[Tersoff (force field)] SiGe (P3m1): G_VRH = 55.88 GPa, Young's modulus (Voigt–Reuss–Hill average) = 137.8 GPa, c11 = 165.8 GPa, c12 = 53.21 GPa, c13 = 40.32 GPa, c33 = 176.7 GPa
[MACE-MPA-0 (machine-learned potential)] rhombohedral AgZn (R-3m): G_VRH = 24.33 GPa, Young's modulus (Voigt–Reuss–Hill average) = 66.09 GPa, energy relative to the CsCl-type phase = 8.50 meV per atom, ν (Hill average) = 0.358, longitudinal sound velocity v_l (polycrystalline) = 3.545 km s⁻¹, aggregate shear-wave velocity V_S = 1.667 km s⁻¹
[PET-OMat-S (machine-learned potential)] trigonal CoNiPCl (P3m1): G_VRH = 16.76 GPa, Young's modulus (Voigt–Reuss–Hill average) = 46.17 GPa, c11 = 67.85 GPa, c12 = 41.04 GPa, c13 = 55.85 GPa, c33 = 200.2 GPa
[PET-OMAD-S (machine-learned potential)] orthorhombic ScBN2 (Pna2_1): G_VRH = 69.90 GPa, Young's modulus (Voigt–Reuss–Hill average) = 187.9 GPa, ν (Hill average) = 0.344, longitudinal sound velocity v_l (polycrystalline) = 8.726 km s⁻¹, aggregate shear-wave velocity V_S = 4.257 km s⁻¹, elastic Debye temperature θ_D = 684.0 K